Cd₃Te₂Se [Cc, monoclinic] | HSE | theoretical band gap Eg: 1.40 eV
Fe₃AlC [R3̄m, rhombohedral] | r²SCAN | theoretical band gap Eg: 0.00 eV
Ba₃Sc₂S₆ [I4/mmm, tetragonal] | HSE | theoretical band gap Eg: 1.96 eV
Li₂Pt₂H₅ [Imma, orthorhombic] | r²SCANh | theoretical band gap Eg: 0.00 eV
MgBe2Se3 [Cc] | HSE | theoretical band gap Eg: 3.55 eV
CeRuGe₅ [C2/m, monoclinic] | r²SCAN | theoretical band gap Eg: 0.00 eV
LiMgSbO4 [P4122] | HSE | theoretical band gap Eg: 4.93 eV
TiV₃O₉ [Cc, monoclinic] | HSE | theoretical band gap Eg: 1.69 eV
Cs2PbCl6 [Fm-3m] | HSE | theoretical band gap Eg: 2.43 eV
Mg₃Ga₂Se₆ [R3, rhombohedral] | HSE | theoretical band gap Eg: 2.38 eV
DyMgIn [P6̄2m, hexagonal] | HSE (remark: 4f levels left out) | theoretical band gap Eg: 0.00 eV
PdThTe2 [P3m1] | HSE | theoretical band gap Eg: 1.24 eV
Zn₃BeTe₄ [I4̄2m, tetragonal] | r²SCAN | theoretical band gap Eg: 2.29 eV
Mn₃Pd₇ [C2/m, monoclinic] | r²SCAN | theoretical band gap Eg: 0.00 eV
silver gallium telluride [I4̄2d, tetragonal] | GGA-PBEsol | theoretical band gap Eg: 0.27 eV [experiment: band gap = 1.32 eV (chalcopyrite, 298 K, direct)]
Hg₂BeTe₃ [Imm2, orthorhombic] | r²SCAN | theoretical band gap Eg: 0.54 eV